tetragonal MoSi2(110)/β-Si3N4(0001) coincidence interface with Mn substituting for Mo, Γ = 1/0.53 atoms/nm², 3:1 interface supercell, twisted by 29.9°, Si3N4 lattice strained 3.1% and 2.8%
functional: RPBE
remark: the same calculation in r2SCAN missed its lab check; an idealized interface, with no sites tried inside the Si3N4; the fracture surfaces are metastable
Rice-Wang ΔW_sep per solute, solute retained on the cleaved MoSi2 surface (< 0 embrittling): 0.70 eV

Mo substituting for Si at the coherent interface of C54 TiSi2(001) with O-terminated α-quartz SiO2(0001), one solute atom per 0.59 nm², matched at 1:1 surface cells, rotated by 0.1°, SiO2 strained by -2.9% and -3.4%, with a the shortest axis and c the longest
functional: r2SCAN
remark: this method missed its lab check; an idealized interface, with no sites tried inside the SiO2; may not be fully relaxed; the host has moments that may be an artifact; the conductor would break within itself first; the fracture surfaces are metastable; the bare oxygen-rich face may have a lower form
Rice-Wang ΔW_sep per solute, solute retained on the cleaved TiSi2 surface (< 0 embrittling): -0.09 eV
ΔW_sep (solute on the TiSi2 fracture surface): -0.02 J m-2

Ru_Cu at the θ-CuAl2(001) (Al-terminated)/bilayer-graphene coincidence interface, 1 solute atom/1.08 nm², supercell matching 3:20 surface cells, rotation θ = 15°, ε(graphene) = 3.5%, -0.4%
functional: rev-vdW-DF2
remark: the same calculation in r2SCAN missed its lab check; an idealized interface, with no sites tried inside the graphene
Rice-Wang ΔW_sep per solute, solute retained on the cleaved CuAl2 surface (< 0 embrittling): 0.00 eV

Cl in place of Cu at the metastable CSL interface of Al-terminated θ-CuAl2 (001) and Ta-terminated TaN (0001) in the WC structure type, Γ = 1/1.08 atoms/nm², 3:15 interface supercell, twisted by 15°, TaN lattice strained 0.1% and -3.7%
functional: RPBE
remark: the same calculation in r2SCAN missed its lab check; an idealized interface, with no sites tried inside the TaN; the clean interface may be only metastable; may depend strongly on the coverage; the fracture surfaces are metastable; the conductor would break within itself first
Rice-Wang ΔW_sep per solute, solute retained on the cleaved CuAl2 surface (< 0 embrittling): -3.12 eV

Ru(0001)/β-Si3N4(0001) CSL heterointerface containing Zr, Γ = 1/1.58 atoms/nm², 25:3 interface supercell, twisted by 30°, Si3N4 lattice strained 2.6% and 2.6%
functional: RPBE
remark: the same calculation in r2SCAN missed its lab check; an idealized interface, with no sites tried inside the Si3N4; the fracture surfaces are metastable; includes a transfer of charge that parted faces wouldn't have
Rice-Wang ΔW_sep per solute, solute retained on the cleaved Si3N4 surface (< 0 embrittling): 0.17 eV

W substituting for Co at the Σ3 (112)[1-10] symmetric tilt grain boundary in fluorite CoSi2, one solute atom per 1.04 nm²
functional: r2SCAN
remark: not checked against measurements; the fracture surfaces are metastable; a lower, rearranged form isn't counted; may not be fully relaxed; the host has moments that may be an artifact
Rice-Wang ΔW_sep per solute, no solute migration to a better surface site after cleavage (< 0 embrittling): -0.02 eV
change in the Griffith work of interfacial separation due to the solute (solute left at the site where cleavage finds it): 0.00 J m-2
free-surface segregation energy from its most stable form, off the lattice sites beside an empty Co site, in bulk CoSi2 (negative if bound) (solute left where the cleavage finds it): -1.24 eV

La at the Mo(001)/TiN(001) coincidence interface, Γ = 1/0.79 atoms/nm², 8:9 interface supercell, twisted by 45°, TiN lattice strained -0.7% and -0.7%
functional: RPBE
remark: the same calculation in r2SCAN missed its lab check; an idealized interface, with no sites tried inside the TiN
Rice-Wang ΔW_sep per solute, solute retained on the cleaved TiN surface (< 0 embrittling): 1.44 eV

Ti in place of Al at the NiAl(110)/AlN(000-1) (wurtzite, N-terminated) coincidence interface, Γ = 1/0.93 atoms/nm², 8:11 interface supercell, twisted by 12.4°, AlN lattice strained 3.7% and -2.7%
functional: RPBE
remark: the same calculation in r2SCAN missed its lab check; an idealized interface, with no sites tried inside the AlN; the conductor would break within itself first
Rice-Wang ΔW_sep per solute, solute retained on the cleaved NiAl surface (< 0 embrittling): 0.41 eV

ruthenium at the coincidence-lattice interface of rhodium (111) with the nitrogen-terminated (0001) face of WC-type TaN, Γ = 1/1.00 atoms/nm², 16:13 interface supercell, twisted by 13.9°, TaN lattice strained 1.5% and 1.5%
functional: PBEsol
remark: the same calculation in r2SCAN missed its lab check; an idealized interface, with no sites tried inside the TaN; the fracture surfaces are metastable
Rice-Wang ΔW_sep per solute, solute retained on the cleaved TaN surface (< 0 embrittling): 1.03 eV

C at the W(001)/TiN(001) coincidence interface, Γ = 1/0.80 atoms/nm², 8:9 interface supercell, twisted by 45°, TiN lattice strained -0.2% and -0.2%
functional: PBEsol
remark: the same calculation in r2SCAN missed its lab check; an idealized interface, with no sites tried inside the TiN
Rice-Wang ΔW_sep per solute, solute retained on the cleaved TiN surface (< 0 embrittling): 2.90 eV

Ni substituting for Al at the Σ3 (112)[1-10] symmetric tilt grain boundary in L1_2 Al3Sc, one impurity atom per 1.64 nm²
functional: RPBE
remark: not checked against measurements; the cut leaves faces that lie above the crystal's plain ones
Rice-Wang ΔW_sep per solute, no solute migration to a better surface site after cleavage (< 0 embrittling): 0.56 eV

Pt in the symmetric tilt Σ3(112)/[1-10] GB of fcc Rh, one impurity atom per 0.71 nm²
functional: PBEsol
remark: only its sign in r2SCAN was checked against measurements
Rice-Wang ΔW_sep per solute, no solute migration to a better surface site after cleavage (< 0 embrittling): -0.17 eV

interfacial H at coincident Cu(111)/w-AlN(0001) (Al-terminated), Γ = 1/0.72 atoms/nm², 13:9 interface supercell, twisted by 13.9°, AlN lattice strained -2.2% and -2.2%
functional: PBEsol
remark: the same calculation in r2SCAN missed its lab check; an idealized interface, with no sites tried inside the AlN; the conductor would break within itself first; includes a transfer of charge that parted faces wouldn't have
Rice-Wang ΔW_sep per solute, solute retained on the cleaved AlN surface (< 0 embrittling): -1.14 eV

calcium at the Σ5 (210)[001] symmetric tilt grain boundary in bcc molybdenum, one impurity atom per 0.89 nm²
functional: RPBE
remark: only its sign in r2SCAN was checked against measurements
Rice-Wang change in work of separation per solute atom, solute at its most stable site on either fracture surface (negative if embrittling): -3.03 eV

manganese on Al sites in the RuAl(110) / N-terminated TiN(111) coincidence interface, Γ = 1/1.64 atoms/nm², 13:21 interface supercell, twisted by 11.3°, TiN lattice strained 1.7% and -1.2%
functional: RPBE
remark: the same calculation in r2SCAN missed its lab check; an idealized interface, with no sites tried inside the TiN
Rice-Wang ΔW_sep per solute, solute retained on the cleaved RuAl surface (< 0 embrittling): -0.04 eV

interstitial Al at the Σ5 (310)[001] symmetric tilt grain boundary in rock-salt TiN, one impurity atom per 0.57 nm²
functional: r2SCAN
remark: not checked against measurements
Rice-Wang change in work of separation per solute atom, solute at its most stable site on either fracture surface (negative if embrittling): -1.86 eV
areal change in separation energy caused by the solute, for the most favorable site on either fracture surface: -0.53 J m-2
ΔE_seg,surf vs interstitial site in bulk TiN, most stable site on either fracture surface, negative if bound: -8.47 eV

Sc at the Cu(111)/β-Si3N4(0001) coincidence interface, Γ = 1/0.50 atoms/nm², 9:1 interface supercell, twisted by 0°, Si3N4 lattice strained -0.3% and -0.3%
functional: PBEsol
remark: the same calculation in r2SCAN missed its lab check; an idealized interface, with no sites tried inside the Si3N4; the conductor would break within itself first; the fracture surfaces are metastable; includes a transfer of charge that parted faces wouldn't have
Rice-Wang ΔW_sep per solute, solute retained on the cleaved Si3N4 surface (< 0 embrittling): -1.02 eV

V at the coincidence interface of Cu(111) with N-terminated TiN(111), one solute atom per 0.66 nm², matched at 4:3 surface cells, rotated by 30°, TiN strained by -2.4% and -2.4%
functional: PBEsol
remark: the same calculation in r2SCAN missed its lab check; an idealized interface, with no sites tried inside the TiN; the two sides sheared, so it depends on the coverage
Rice-Wang ΔW_sep per solute, solute retained on the cleaved TiN surface (< 0 embrittling): -1.56 eV

interstitial F at the metastable form of the coincidence interface of Si-terminated NiSi2(111) with N-terminated TiN(111), Γ = 1/0.88 atoms/nm², 7:12 interface supercell, twisted by 10.9°, TiN lattice strained -2.8% and -2.8%
functional: r2SCAN
remark: this method missed its lab check; an idealized interface, with no sites tried inside the TiN; the clean interface may be only metastable; the fracture surfaces are metastable; the conductor would break within itself first
Rice-Wang ΔW_sep per solute, solute retained on the cleaved NiSi2 surface (< 0 embrittling): -2.35 eV
ΔW_sep (solute on the NiSi2 fracture surface): -0.43 J m-2

F at the (10-13)[1-210] symmetric tilt grain boundary in hcp Ru, one solute atom per 0.67 nm²
functional: r2SCAN
remark: only its sign was checked against measurements; the host has moments that may be an artifact
Rice-Wang ΔW_sep per solute, no solute migration to a better surface site after cleavage (< 0 embrittling): -2.94 eV
change in the Griffith work of interfacial separation due to the solute (solute left at the site where cleavage finds it): -0.71 J m-2

S substituting for Si at the coincidence interface of Si-terminated NiSi2(111) with O-terminated α-quartz SiO2(0001), one solute atom per 0.88 nm², matched at 7:4 surface cells, rotated by 19.1°, SiO2 strained by 2.4% and 2.4%
functional: PBEsol
remark: the same calculation in r2SCAN missed its lab check; an idealized interface, with no sites tried inside the SiO2; the partner has distorted; the conductor would break within itself first; the bare oxygen-rich face may have a lower form
Rice-Wang ΔW_sep per solute, solute retained on the cleaved NiSi2 surface (< 0 embrittling): -1.43 eV

Cu-on-Mo substitution at the tetragonal-MoSi2(110)/Ti(0001) coincidence interface, 0.71 nm² of interface per solute atom, supercell with 4:9 surface cells, rotation angle 0.1°, in-plane strains in Ti of 2.8% and 2.5%
functional: PBEsol
remark: the same calculation in r2SCAN missed its lab check; an idealized interface, with no sites tried inside the Ti; the conductor would break within itself first
change in Griffith work of interfacial separation per solute atom (Rice-Wang, negative if embrittling), solute on the titanium fracture surface: 1.08 eV

S substituting for Mo at the coincidence interface of tetragonal MoSi2(110) with TiN(001), one solute atom per 1.06 nm², matched at 6:12 surface cells, rotated by 1.7°, TiN strained by 2.7% and -3.8%
functional: r2SCAN
remark: this method missed its lab check; an idealized interface, with no sites tried inside the TiN
Rice-Wang ΔW_sep per solute, solute retained on the cleaved TiN surface (< 0 embrittling): -1.08 eV
ΔW_sep (solute on the TiN fracture surface): -0.16 J m-2

Ni-for-Si substitution at the (112)[1-10] symmetric tilt grain boundary in WSi2 with the C11b structure, one impurity atom per 0.82 nm²
functional: r2SCAN
remark: not checked against measurements
Rice-Wang change in work of separation per solute atom, solute at its most stable site on either fracture surface (negative if embrittling): 0.79 eV
areal change in separation energy caused by the solute, for the most favorable site on either fracture surface: 0.15 J m-2
E_seg^FS (substitutional in bulk WSi2 → lowest-energy site on either fracture surface, negative = bound): -0.17 eV